HSE06 on r2SCAN+rVV10 geometries predicts that perovskite SrZrO3 with 4 Ca for Sr in 8 formula units (one quasi-random cell, stress-free) (remark: not checked against measurements; the perovskite cell's tilts and polarity may come from its cation order) has a total energy relative to the perovskite end members (0.5 SrZrO3 + 0.5 CaZrO3) of 51.0 meV per formula unit.